First-principles data

## MoCuP₂ in P6₃/mmc
DFT (r2SCAN) results
average interband dielectric loss factor ε″ over the 800–2500 nm band: 20